Simulation summary

r2SCAN+rVV10 with HSE06 band edges gives the Pb(111)–monolayer antimonene interface (remark: this method failed a lab check: a barrier's change between two contacts, against spectra) a Schottky barrier Φ<sub>n</sub> of 0.66 eV and a Schottky barrier Φ<sub>p</sub> of 0.809 eV.
r2SCAN+rVV10 with HSE06 band edges predicts that a film of monoclinic NbSb<sub>2</sub>(20-1) on cubic SrO(100) (remark: this method failed a lab check: a barrier's change between two metals on one substrate) has a Schottky barrier Φ<sub>n</sub> of 2.37 eV and a Schottky barrier Φ<sub>p</sub> of 2.41 eV.
r2SCAN with HSE06 band edges gives an In contact on α-Ga<sub>2</sub>O<sub>3</sub>(0001) (remark: this method failed its lab check) a Schottky barrier Φ<sub>n</sub> of 1.25 eV and a Schottky barrier Φ<sub>p</sub> of 3.37 eV.
r2SCAN+rVV10 with HSE06 band edges gives a film of TiSi<sub>2</sub>(010) (Fddd) on GaSe(0001) (P6<sub>3</sub>/mmc) (remark: this method failed a lab check: a barrier's change between two metals on one substrate) a Schottky barrier Φ<sub>n</sub> of 0.45 eV and a Schottky barrier Φ<sub>p</sub> of 1.35 eV.